Computed values

## TlSeO2F (space group P2_1/m, No. 11)
r2SCAN results
average nearest-neighbor distance at the 7-coordinate Tl site: 2.941 Å